First-principles data

At the ωB97M-V//ωB97X-D3(BJ) level, the gas-phase DI channel e⁻ + CH$_{2}$FCHF$_{2}$ → 2e⁻ + CH$_{2}$FCHF⁺ + F (parent molecule: 1,1,2-trifluoroethane) shows a 0 K thermochemical limit for the reaction of 13.46 eV.
At the ωB97M-V//ωB97X-D3(BJ) level, the gas-phase dissociative electron attachment e⁻ + TiEtCl2 → TiCl2 + C2H5⁻ (remark: not checked against measurements) shows a 0 K thermochemical limit for the reaction of 2.55 eV.
According to PBE0-D3(BJ)//ωB97X-D3(BJ), the gas-phase dissociative electron attachment e⁻ + GeMe2(OMe)2 → GeMe(OMe)2 + CH3⁻ (remark: not checked against measurements) has a 0 K thermochemical limit for the reaction of 3.41 eV.
At the PBE0-D3(BJ)//ωB97X-D3(BJ) level, the gas-phase dissociative electron attachment e⁻ + AsOF → AsO⁻ + F (remark: not checked against measurements) shows a 0 K thermochemical limit for the reaction of 3.32 eV.
According to r2SCAN-D4//ωB97X-D3(BJ), the gas-phase ion-pair formation e⁻ + n-C5H12 → CH3CH2CH2CH2CH2⁺ (rearranged) + H⁻ + e⁻ (parent molecule: pentane) (remark: not checked against measurements) has a 0 K thermochemical limit for the reaction of 10.35 eV.
At the PBE0-D3(BJ)//ωB97X-D3(BJ) level, the AlH(OH) + H⁺ + 2e⁻ channel in the electron ionization of gas-phase AlH$_{2}$(OH) (remark: not checked against measurements) shows a 0 K thermochemical limit for the reaction of 17.01 eV.
According to CCSD(T)//ωB97X-D3(BJ), the gas-phase dissociative electron attachment e⁻ + CHClBr → CHCl + Br⁻ (remark: not checked against measurements; a ground state's spin is unsure; spin-contaminated) has a 0 K thermochemical limit for the reaction of -0.35 eV.
At the ωB97M-V//ωB97X-D3(BJ) level, the SF$_{2}$ + Br⁺ + 2e⁻ channel in the electron ionization of gas-phase SF$_{2}$Br (remark: not checked against measurements) shows a 0 K thermochemical limit for the reaction of 12.15 eV.
At the ωB97M-V//ωB97X-D3(BJ) level, the gas-phase DI channel e⁻ + ReO$_{2}$Cl$_{2}$ → 2e⁻ + ReOCl$_{2}$⁺ + O (remark: not checked against measurements; a ground state's spin is unsure) shows a 0 K thermochemical limit for the reaction of 14.61 eV.
At the ωB97M-V//ωB97X-D3(BJ) level, the gas-phase dissociative electron attachment e⁻ + TiCl3(NHMe) → TiCl3 + NHMe⁻ (remark: not checked against measurements; unsure, as CCSD(T) disagrees) shows a 0 K thermochemical limit for the reaction of 2.67 eV.
According to B2GP-PLYP-D3(BJ)//ωB97X-D3(BJ), the gas-phase ion-pair formation e⁻ + CF3OCF3 → CF3O⁻ + CF3⁺ + e⁻ (parent molecule: bis(trifluoromethyl) ether) (remark: not checked against measurements) has a 0 K thermochemical limit for the reaction of 9.00 eV.
At the r2SCAN-D4//ωB97X-D3(BJ) level, the gas-phase ion-pair formation e⁻ + InMe2Br → InMeBr⁺ + CH3⁻ + e⁻ (remark: not checked against measurements) shows a 0 K thermochemical limit for the reaction of 9.41 eV.
According to ωB97M-V//ωB97X-D3(BJ), the gas-phase dissociative ionization e⁻ + WOBr3 → WBr3 + O⁺ + 2 e⁻ (remark: not checked against measurements) has a 0 K thermochemical limit for the reaction of 20.68 eV.
At the PBE0-D3(BJ)//ωB97X-D3(BJ) level, the gas-phase dissociative electron attachment e⁻ + Ru(CO)4(CNMe) → Ru(CO)4⁻ + CNMe (CNMe: methyl isocyanide) (remark: not checked against measurements) shows a 0 K thermochemical limit for the reaction of -0.21 eV.
At the CCSD(T)//ωB97X-D3(BJ) level, the gas-phase dissociative ionization e⁻ + GeMe(NH2) → Ge(NH2)⁺ + CH3 + 2 e⁻ (remark: not checked against measurements) shows a 0 K thermochemical limit for the reaction of 9.59 eV.
According to r2SCAN-D4//ωB97X-D3(BJ), dissociative electron attachment to gas-phase InO(OH) producing InO⁻ and OH (remark: not checked against measurements) has a 0 K thermochemical limit for the reaction of 0.78 eV.
According to PBE0-D3(BJ)//ωB97X-D3(BJ), the gas-phase dissociative electron attachment e⁻ + SiHMeCl → SiMeCl + H⁻ (remark: not checked against measurements) has a 0 K thermochemical limit for the reaction of 1.92 eV.
According to ωB97M-V//ωB97X-D3(BJ), the gas-phase dissociative electron attachment e⁻ + GaMe2(SH) → GaMe2 + SH⁻ (remark: not checked against measurements) has a 0 K thermochemical limit for the reaction of 1.54 eV.
According to PBE0-D3(BJ)//ωB97X-D3(BJ), the gas-phase dissociative electron attachment e⁻ + SiMe2Et → SiMeEt⁻ + CH3 (remark: not checked against measurements) has a 0 K thermochemical limit for the reaction of 2.22 eV.
According to r2SCAN-D4//ωB97X-D3(BJ), the gas-phase dissociative electron attachment e⁻ + pyrrolidine → C4H8N (SMILES [CH]1CCCN1) + H⁻ (remark: not checked against measurements) has a 0 K thermochemical limit for the reaction of 2.90 eV.
According to r2SCAN-D4//ωB97X-D3(BJ), the gas-phase dissociative ionization e⁻ + RhMe(CO)4 → RhMe(CO)3 + CO⁺ + 2 e⁻ (remark: not checked against measurements) has a 0 K thermochemical limit for the reaction of 14.65 eV.
According to CCSD(T)//ωB97X-D3(BJ), the reaction MoClBr$_{2}$(g) + e⁻ → MoBr$_{2}$⁻(g) + Cl(g) (remark: not checked against measurements) has a 0 K thermochemical limit for the reaction of 1.21 eV.
At the ωB97M-V//ωB97X-D3(BJ) level, the reaction Co(CO)(NO)(N2)(g) + e⁻ → Co(NO)(N2)⁻(g) + CO(g) (remark: not checked against measurements; spin-contaminated) shows a 0 K thermochemical limit for the reaction of 0.15 eV.
According to PBE0-D3(BJ)//ωB97X-D3(BJ), the gas-phase dissociative electron attachment e⁻ + WCl5(OMe2) → WCl4(OMe2) + Cl⁻ (remark: not checked against measurements) has a 0 K thermochemical limit for the reaction of -0.75 eV.
At the B2GP-PLYP-D3(BJ)//ωB97X-D3(BJ) level, the TaH$_{4}$ + H⁺ + 2e⁻ channel in the electron ionization of gas-phase TaH$_{5}$ (remark: not checked against measurements) shows a 0 K thermochemical limit for the reaction of 16.19 eV.
At the r2SCAN-D4//ωB97X-D3(BJ) level, the gas-phase DI channel e⁻ + IrF(CO)$_{2}$ → 2e⁻ + Ir(CO)$_{2}$⁺ + F (remark: not checked against measurements; a ground state's spin is unsure) shows a 0 K thermochemical limit for the reaction of 13.50 eV.
According to CCSD(T)//ωB97X-D3(BJ), the gas-phase dissociative ionization e⁻ + SiF(NHMe) → SiF⁺ + NHMe + 2 e⁻ (remark: not checked against measurements) has a 0 K thermochemical limit for the reaction of 11.78 eV.
At the PBE0-D3(BJ)//ωB97X-D3(BJ) level, the dissociative (e,2e) reaction of gas-phase SnCl$_{3}$(OAc) leading to neutral SnCl$_{3}$ and structurally rearranged OAc⁺ (remark: not checked against measurements) shows a 0 K thermochemical limit for the reaction of 11.24 eV.
At the CCSD(T)//ωB97X-D3(BJ) level, the gas-phase dissociative electron attachment e⁻ + HfF2(NMe2) → HfF(NMe2)⁻ + F (remark: not checked against measurements) shows a 0 K thermochemical limit for the reaction of 6.32 eV.
According to PBE0-D3(BJ)//ωB97X-D3(BJ), the gas-phase dissociative electron attachment e⁻ + AlH2(NEtMe2) → AlH(NEtMe2) + H⁻ (remark: not checked against measurements) has a 0 K thermochemical limit for the reaction of 1.94 eV.
At the PBE0-D3(BJ)//ωB97X-D3(BJ) level, the gas-phase dissociative ionization e⁻ + RuCpH(CO)2 → RuH(CO)2⁺ + Cp + 2 e⁻ (remark: not checked against measurements) shows a 0 K thermochemical limit for the reaction of 11.92 eV.
At the CCSD(T)//ωB97X-D3(BJ) level, electron-impact ion-pair formation from gas-phase ZnCl$_{2}$(AsH$_{3}$) giving ZnCl(AsH$_{3}$)⁺ and Cl⁻ (remark: not checked against measurements) shows a 0 K thermochemical limit for the reaction of 7.22 eV.